DFT-PBE run on Al2TaNbO8 (Cm), +1.5% biaxial strain in the (001) plane, other dimensions held (remark: doubtful) finished: hole effective mass (harmonic mean over directions) = 3.123 m_e
DFT-PBEsol run on Pb6C5Ge (#25) finished: DOS near EF (about ±0.4 eV) = 0.117 states/eV per atom
PET-OMAD-S (machine-learned potential) run on Cs2TaBiS6 (Fm-3m) finished: frequency of the lowest Γ-point optical mode (negative values denote imaginary frequencies) = -74.89 1/cm
DFT (LDA) run on AlBNP (#156), under biaxial strain of +2% in the (0001) plane finished: strain energy Es = 11.97 meV per atom, average in-plane stress (σxx + σyy)/2 (tensile > 0) = 8.261 GPa
DFT-PBE run on VMo3P4 (Pmm2), +1% uniaxial strain along [001] finished: volume per atom = 14 Å^3/atom
DFT-PBEsol run on Sc2TaBiO8 (#82) finished: ΔHf = -2.6 eV per atom
DFT-PBE run on WVO4 (#10) finished: ΔHf = -2.1 eV per atom
DFT-PBE run on Sn2CGe (P3m1) finished: ΔHf = 0.7 eV per atom
DFT (LDA) run on WMoCSi (#25), under biaxial strain of +0.5% in the (100) plane finished: volume per atom = 13 Å^3/atom
PBE0@PBE run on Cs6OCl4 (#167), under uniaxial strain of +1.6% in the [11-20] direction finished: calculated Eg = 4.4 eV
rev-vdW-DF2 run on Ni2PAsSe6 (#8), -3.6% biaxial strain parallel to (001), zero out-of-plane strain finished: DOS near EF (about ±0.2 eV) = 0.662 states/eV per atom, strain energy Es = 28.46 meV per atom, average in-plane stress (σxx + σyy)/2 (tensile > 0) = -6.500 GPa
DFT-PBE run on LaYAl2O6 (#164) finished: total (electronic + ionic) dielectric constant = 20
DFT (LDA) run on NaBiTi2O6 (R3) (remark: doubtful: it includes the strain energy of another functional's geometry) finished: ΔHf = -2.7 eV per atom
DFT-PBEsol run on Li2VBiO6 (#146) finished: ΔHf = -1.8 eV per atom
DFT-PBE run on ZrNiSi2 (#31) finished: maximum distance from Si to its first-shell neighbors = 2.964 Å
DFT-PBEsol run on In4SiO8 (#12), under an applied pressure of 3 GPa finished: volume per atom = 12 Å^3/atom
rev-vdW-DF2 run on AlB7N8 (#44) finished: calculated Eg = 2.0 eV
DFT-PBE run on Hf3Si3N8 (#166) (remark: doubtful) finished: DOS near EF (about ±0.4 eV) = 0.046 states/eV per atom
DFT-PBEsol run on LaPt4In (#216), under biaxial strain of -1% in the (001) plane finished: volume per atom = 18 Å^3/atom
DFT (r2SCAN) run on NaMnVO4 (Pnma) finished: magnetization M = 0.0 μ_B/atom
PBE0@PBE run on ordered AlSe0.75S0.25 (#156) finished: calculated min. direct gap = 3.750 eV
DFT (r2SCAN) run on TaNb2N3 (#31) finished: DOS near EF (about ±0.4 eV) = 0.079 states/eV per atom
DFT-PBEsol run on In2GaAlN4 (I-4) finished: lattice constant a = 4.727 Å, c = 9.276 Å, calculated density = 6.126 g/cm3, mean distance to the closest neighbouring atom = 1.970 Å
PET-OMAD-S (machine-learned potential) run on Co4GeSi3 (R3), -0.75% biaxial strain in the (0001) plane finished: volume per atom = 11 Å^3/atom
DFT-PBEsol run on FePCl (#31) finished: calculated density = 4.711 g/cm3, mean distance to the closest neighbouring atom = 2.181 Å, lattice constant a = 3.253 Å, b lattice parameter = 5.623 Å, c = 4.713 Å, average P-site bond length (3 nearest neighbors) = 2.140 Å
DFT-PBE run on ZnO (P42/mnm), at 6 GPa finished: calculated Eg = 1.0 eV; vs measured: ZnO (phase not stated) at ambient pressure: band gap 3.2 eV (near room temperature)
DFT-PBE run on B20 cobalt monosilicide, under biaxial strain of -1.5% in the (001) plane finished: strain energy Es = 6.463 meV per atom, average in-plane stress (σxx + σyy)/2 (tensile > 0) = -6.404 GPa
DFT-PBE run on BiF3 (Pm-3m) finished: C44 = 6.72 GPa, Poisson's ratio (Hill) = 0.341
DFT-PBEsol run on MgAl (#10) finished: DOS near EF (about ±0.2 eV) = 0.452 states/eV per atom
vdW-DF-C09 run on WMoS4 (R3m), +1% uniaxial strain along [11-20] finished: hole effective mass (harmonic mean over directions) = 0.616 m_e
GFN1-xTB (tight binding) run on molybdenum(IV) selenide, ultrathin sheet, εyy = +2.4%, other strain components zero, y in-plane and ⊥ shortest lattice vector finished: frequency of the lowest Γ-point optical mode (negative values denote imaginary frequencies) = 135.9 1/cm
DFT (r2SCAN) run on In6SbAs5 (P3m1), -1% uniaxial strain along [0001] finished: strain energy Es = 0.844 meV per atom, uniaxial stress (tension positive) = -0.901 GPa